Simulation summary

amorphous TiO$_2$ surface with an OH density of 4.1 nm⁻², reaction O-H* + Ru(EtCp)2 → O-Ru(EtCp)* + EtCpH (Ru(EtCp)2 = bis(ethylcyclopentadienyl)ruthenium), in-plane cell area 1.46 nm² by r2SCAN+rVV10 (remark: this method missed its lab check on barriers; one patch of a glass that a learned potential made) => activation barrier (from the adsorbed state) 1.66 eV, transition-state energy (relative to the separated reactants) 0.40 eV
am-InGaZnO$_4$, O atom (neighbours Ga at 1.96 Å (which has 5 O), Zn at 1.96 Å (4 O), Ga at 2.02 Å (5 O), Zn at 2.09 Å (5 O)), defect-free, melt-quenched sample 6, broadened by 1 eV, energy scale aligned to the experimental peak of ZnO by LAK with a full core hole on r2SCAN geometries (remark: not checked against measurements; a learned potential made the glass) => peak cross-section of the O K-edge absorption (1st of 2 peaks) 1.20 Mb, peak cross-section of the O K-edge absorption (2nd of 2 peaks) 0.71 Mb
In-Ga-Zn oxide (amorphous, 1:3:2 metal atomic ratio), In atom (with a share of the trapped electrons; neighbours O at 2.09, 2.17, 2.25 and 2.40 Å; nearest metal Zn at 2.67 Å; 3.27 Å from the defect) at interstitial H (charge -1; as a hydroxyl; nearest metals Ga at 2.4 Å, Zn at 2.6 Å, In at 2.9 Å, Zn at 3.0 Å and Zn at 3.0 Å) by r²SCAN (remark: not checked against measurements; a learned potential made the glass; metals trap two of the electrons, and in HSE06 such forms are almost never as stable as charge +1; includes a lasting rearrangement of the glass; without the cell's charged background, about 0.2 eV higher per unit of positive charge; with the core hole its sign may differ) => initial-state In 1s binding-energy shift (relative to its element's mean in the defect-free film) -0.07 eV, initial-state In 1s binding-energy shift (relative to the same atom without the defect) 0.06 eV
amorphous Si3N4 with 4.3 NH2 and 4.3 NH per nm², reaction HCOOH → O2CH* + H* (by O-H scission, opening one of the surface's Si-N bonds), 1.16 nm² cell by HSE06-D3(BJ)//r2SCAN+rVV10 (remark: r2SCAN+rVV10 missed its lab check on barriers; its edge-sharing tetrahedra may be unusually reactive; one patch of a glass that a learned potential made; the saddle may be that of another motion; the slab has a lower form) => activation barrier (from the adsorbed state) 0.43 eV, transition-state energy (relative to the separated reactants) -0.60 eV, largest barrier from a minimum on the path itself 0.41 eV
clean (100) surface of germanium with p(2×2) ordering of buckled dimers, Cl atom (bonded to Ge of the surface) of reacted SiCl4 (split into Cl3Si (on Ge) and Cl (on Ge)), at a coverage of 0.78/nm² by r2SCAN+rVV10 (remark: other products may be lower) => bond length Cl-Ge (to the surface) 2.19 Å, height above the adsorbate-free surface's top heavy atom 1.6 Å
L12 Al$_3$Lu (Pm$\bar{3}$m), r2SCAN-optimized geometry by HSE06 + Boltzmann transport with a constant mean free path (remark: the same calculation in r2SCAN missed its lab check) => ordinary weak-field Hall coefficient at 295 K (negative if electron-like) -1.19 ×10⁻¹⁰ m³/C
WSi$_2$ (I4/mmm), vacancy-assisted Mo migration, W-site substitutional–vacancy pair, vacancy also on the W site by r²SCAN (remark: a structure wasn't relaxed in its final electronic state) => Bader charge of Mo (in the lowest state) 0.17 e, magnetic moment of Mo (in the lowest state) 0.0 μB, relaxation volume (in the lowest state) -2.9 Å³, shortest Mo-Si distance (in the lowest state) 2.60 Å, shortest Mo-W distance (in the lowest state) 3.21 Å
decomposition of chemisorbed or physisorbed N$_2$H$_4$ to surface-bound NH$_2$NH and H on Hf/N-terminated HfN(100) by harmonic transition-state theory on r2SCAN+rVV10//rev-vdW-DF2 (remark: the same calculation in rev-vdW-DF2 missed its lab check on barriers; the barrier may be too low, as DFT didn't follow the whole path) => log10 of the reaction probability per collision from the gas (300 °C) 0.0
gaseous SiCl3(OAc), name: (acetato)trichlorosilane by ωB97M-V without VV10//ωB97X-D3(BJ) => dipole moment 2.52 D
SiO$_2$/Ge(001) interface, O atom (bonded to 1 Si at 1.60 Å and 1 Ge at 1.76 Å with an angle of 149°; 0.4 Å into the amorphous SiO2 from the interface) in a stack by PBEsol ΔSCF on HSE06 geometries (remark: atoms' shifts narrowly missed their lab check; one small model of the interface) => core-level O 1s binding-energy shift (relative to the mean line inside the amorphous SiO2) -1.15 eV, initial-state part of the O 1s shift (relative to the mean line inside the amorphous SiO2) 0.00 eV, final-state (screening) part of the O 1s shift (relative to the mean line inside the amorphous SiO2) -1.15 eV
bare Mo(110), reaction [C6H5N]H* + Hf(NMe2)4 → [C6H5N]Hf(NMe2)3* + HNMe2 (Hf(NMe2)4 = tetrakis(dimethylamido)hafnium) at a full inhibitor layer of aniline (bound by aniline → C6H6N* + ½ H2; 2.6 per nm²), 1.54 nm² cell, gas at 10 Pa by transition-state theory on r2SCAN+rVV10 (remark: not checked against measurements; with estimated vibrations) => log10 of the net rate per site in s⁻¹, ignoring competing reactions (150 °C) -10.9, log10 of the net rate per site in s⁻¹, ignoring competing reactions (250 °C) -10.0, log10 of the net rate per site in s⁻¹, ignoring competing reactions (350 °C) -9.4
In-Ga-Zn oxide (amorphous, 1:1:4 metal atomic ratio), O atom (bonded to 1 In and 2 Zn; 2.93 Å from the defect) at an O vacancy holding two H (charge 0; as two H on metals; the missing O was bonded to 1 Ga and 2 Zn; nearest metals Zn at 1.8 Å, Zn at 1.9 Å, Ga at 2.4 Å, Zn at 3.3 Å and Ga at 3.3 Å) by LAK on r2SCAN geometries (remark: such values missed their lab check; a learned potential made the glass) => quadrupole coupling C_Q of ¹⁷O 3.89 MHz
gaseous ZrCp(NMe2)2, name: (cyclopentadienyl)bis(dimethylamido)zirconium by binary-encounter-Bethe (BEB) theory on Hartree-Fock orbitals with an ωB97M-V threshold (remark: not checked against measurements; Hartree-Fock's electronic state may differ from DFT's) => peak total electron-impact ionization cross section 31.5 Å², electron energy at the peak of the ionization cross section 73 eV
Si(100)-(2×1), with one Cl on each dimer atom, etch step (*Ge)(*Si)(*SiCl)SiCl + HCl(g) → (*Ge)(*SiCl)SiCl2 + *SiH (HCl breaking the Si-Si back bond; Ge in place of one of the site's Si neighbours), 1.18 nm² cell by RPBE//r2SCAN+rVV10 (remark: not checked against measurements) => adsorption energy before reaction (negative if bound) 0.07 eV, reaction energy (from the separated reactants to the product) 0.90 eV
perovskite SrTiO3, (001) film clamped to the lattice of BaSnO3, space group Ima2, pseudocubic axes a ≤ b by r2SCAN+rVV10 (remark: not checked against measurements) => lattice constant a 4.121 Å, lattice constant b 4.121 Å, lattice constant c 3.744 Å, volume per formula unit 63.59 Å³, mean bond angle at the anions that join octahedra 163.8 degrees
In-Ga-Zn oxide (amorphous, 3:2:1 metal atomic ratio), In atom (bonded to 4 O; to 5 O without the defect; 2.71 Å from the defect) at an O vacancy holding one H (charge +1; as H on metal; the missing O was bonded to 2 In, 1 Ga and 1 Zn; nearest metals Ga at 1.9 Å, Zn at 2.5 Å, In at 2.7 Å, In at 3.1 Å and In at 3.6 Å) by r²SCAN (remark: not checked against measurements; a learned potential made the glass; without the cell's charged background, about 0.2 eV higher per unit of positive charge; with the core hole its sign may differ) => initial-state In 1s binding-energy shift (relative to its element's mean in the defect-free film) 0.58 eV, initial-state In 1s binding-energy shift (relative to the same atom without the defect) 0.23 eV
short-circuited TaN(111)/Hf$_{0.5}$Zr$_{0.5}$O$_2$(001)/TaN(111) capacitor with a polar Pca2_1 film and Ta-terminated electrodes, 8 cation planes thick, ordered alloy, rock-salt TaN strained to fit the film, abrupt single-domain model, polarization counted from cubic fluorite, polarized from bottom to top, with one O moved from the film's outermost layer into the electrode at the bottom interface, one per 79 Å², neutral cell by PBEsol with a finer k-mesh on r2SCAN+rVV10 geometries (remark: not checked against measurements; an electrode reconstructed; the defect is spread over several sites; an unfinished lab check has two electrodes in the wrong order) => energy to move that O into the electrode 0.62 eV
[MnF(H$_2$O)$_5$]⁺ in aqueous solution, octahedral, S = 5/2 by ωB97M-V/SMD//B3LYP-D4 with no outer waters => HOMO energy -9.147 eV, LUMO energy (may be a diffuse state) 0.432 eV, continuum solvation energy -385.7 kJ/mol, dipole moment (about the center of mass) 11.99 D
isolated neutral Na–Mn atom pair, lowest-energy state found, classical scattering from the repulsive branch, as a function of c.m. collision energy by scalar-relativistic CCSD(T) (remark: not checked against measurements; less sure, as one determinant describes the pair poorly) => momentum-transfer cross section (at 100 eV) 2.82 Å², momentum-transfer cross section (at 300 eV) 1.52 Å², momentum-transfer cross section (at 1000 eV) 0.698 Å², momentum-transfer cross section (at 3000 eV) 0.319 Å²
gallium-doped P6₃mc ZnO with 2.08% substitution on the zinc sublattice (8.8×10²⁰ dopant atoms/cm³), periodically repeated neutral dopants, lattice constants fixed at the undoped r2SCAN values, no SOC by TASK on r2SCAN geometries (remark: not checked against measurements) => Fermi level above the conduction band edge (undoped host with as many electrons in rigid bands) 0.979 eV, density of states at the Fermi level (undoped host with as many electrons in rigid bands) 1.7e+21 per eV per cm³
the aqueous half-reaction [Pt(OH)6]²⁻ + 2 H⁺ + 2 e⁻ ⇌ [Pt(OH)4]²⁻ + 2 H2O by r2SCAN-D4/SMD//B3LYP-D4 with no outer waters (remark: the same calculation in ωB97M-V/SMD missed its lab check; the method's mean absolute error on like measurements is 0.26 V) => standard reduction potential vs SHE 0.55 V
adlayer of PtCp on Pt(111), slab cell with a surface area of 1.29 nm² by r2SCAN+rVV10//rev-vdW-DF2 (remark: not checked against measurements; lies above a mixture of thinner and denser layers in rev-vdW-DF2) => mean formation energy per adsorbate (1.6 per nm², against Pt(s), CH4(g) and H2(g)) 5.72 eV, mean formation energy per adsorbate (2.3 per nm², against Pt(s), CH4(g) and H2(g)) 5.58 eV, mean formation energy per adsorbate (3.9 per nm², against Pt(s), CH4(g) and H2(g)) 6.07 eV
bare (111) face of copper, reaction [C4H9S]* + TaCl5 → Cl* + [C4H9S]TaCl4 at a full inhibitor layer of butanethiol (bound by BuSH → C4H9S* + ½ H2; 6.1 per nm²), less one molecule per cell,, in-plane cell area 1.48 nm² by rev-vdW-DF2//r2SCAN+rVV10 (remark: not checked against measurements; from a constrained structure, not a true saddle; the top may be a constrained point on the way into the layer) => transition-state energy (relative to the separated reactants) 0.53 eV
α-Al2O3 (R-3c), C on O's site, charge +4, C relaxed off the site, like an interstitial beside a vacancy, no free-carrier scattering, averaged over directions by HSE06 (partly with r2SCAN force constants) + T-matrix and Boltzmann transport (remark: the same calculation in r2SCAN missed its lab check on dopants that give free carriers; the defect's scattering is probably a little low) => lattice thermal conductivity at 300 K (1e17 defects/cm³) 37.3 W/(m K), lattice thermal conductivity at 300 K (1e18 defects/cm³) 37.1 W/(m K), lattice thermal conductivity at 300 K (1e19 defects/cm³) 34.9 W/(m K), lattice thermal conductivity at 300 K (1e20 defects/cm³) 24.4 W/(m K), lattice thermal conductivity at 300 K (1e21 defects/cm³) 11.5 W/(m K)
adsorbed Al(C$_2$H$_5$)Cl on Al-terminated Al$_3$Ti(110) by rev-vdW-DF2 => shortest bond from adsorbate Al to surface Ti 2.68 Å, shortest bond from adsorbate Al to surface Al 2.87 Å, shortest bond from adsorbate Cl to surface Al 2.38 Å, Al-C bond length within the adsorbate 1.99 Å, longest C-H bond length within the adsorbate 1.11 Å, C-C bond length within the adsorbate 1.54 Å
bare (0001) face of ruthenium, bis(cyclopentadienyl)ruthenium adsorbed, in-plane cell area 1.01 nm² by rev-vdW-DF2//r2SCAN+rVV10 (remark: this method missed its lab check on desorption; crowded by its periodic images; the adsorbed molecule has a nearly broken bond) => molecular adsorption energy (negative if bound) -2.33 eV
conversion of the ring species cyclo[C(CF$_3$)CHC(CF$_3$)OSiHO]* to cyclo[C(CF$_3$)CHC(CF$_3$)OSiO]* with release of H* onto Rh(111) by harmonic transition-state theory on r2SCAN+rVV10//rev-vdW-DF2 (remark: the same calculation in rev-vdW-DF2 missed its lab check on barriers; the slab's lower magnetic state isn't used) => log10 of the forward rate constant in s⁻¹ (200 °C) 9.8, log10 of the forward rate constant in s⁻¹ (300 °C) 10.5, log10 of the forward rate constant in s⁻¹ (400 °C) 11.0, log10 of the backward rate constant in s⁻¹ (300 °C, per site at unit coverages) 11.6
wurtzite Zn$_{0.67}$Mg$_{0.33}$O with gallium substituted on 12.5% of cation sites and a compensating cation-vacancy concentration of 6.25% of cation sites, σ = 0, Zn$_{23}$Mg$_{16}$Ga$_6$O$_{48}$ SQS (one configuration), homogeneous P reversal, wurtzite → h-BN-like → inverted wurtzite by LDA (remark: not checked against measurements) => switching barrier 25.4 meV per formula unit, energy of the reversed state relative to the start, with the dopants left in place 15.4 meV per formula unit
aqueous [Ce(C2O4)(H2O)6]⁺, dodecahedral, doublet, ligand bound by 2 carboxyl O; ligand, in any protonation state: oxalate by B3LYP-D4/C-PCM with no outer waters => O-H bond length of the most positive H 0.971 Å, zero-point energy 435.9 kJ/mol, coordination number of Ce 8
a-In-Ga-O (cation ratio In:Ga = 1:5), Ga atom (bonded to 6 O; 3.61 Å from the defect) at an O vacancy (charge +2; the missing O was bonded to 1 In and 3 Ga; nearest metals In at 2.0 Å, Ga at 2.2 Å, Ga at 2.4 Å, Ga at 2.8 Å and Ga at 3.3 Å) by r²SCAN (remark: such values missed their lab check; a learned potential made the glass; includes a lasting rearrangement of the glass) => quadrupole coupling C_Q of ⁷¹Ga 14.9 MHz, field-gradient asymmetry η 0.48
gas-phase dissociation ScCl2(OiPr)⁻ → ScCl(OiPr)⁻ + Cl by ωB97M-V//ωB97X-D3(BJ) (remark: not checked against measurements) => dissociation energy at 0 K 5.47 eV
SiF$_3$CH$_3$* → CH$_3$* + SiF$_3$* on the Si-terminated C49-TiSi$_2$(021) surface (a < c < b) by r2SCAN+rVV10//rev-vdW-DF2 (remark: the same calculation in rev-vdW-DF2 missed its lab check) => activation barrier from the adsorbed reactant 1.93 eV, energy of the transition state relative to the gas-phase reactant 1.63 eV